V(S)⁰ (site 6 of 7) in ReMo₃S₇Te in Pm, #6 (24-atom cell, from the pure elements) was studied in SevenNet-l3i5 (machine-learned potential) (remark: doubtful: it includes the strain energy of another functional's geometry), where its defect formation energy equals 2.57 eV.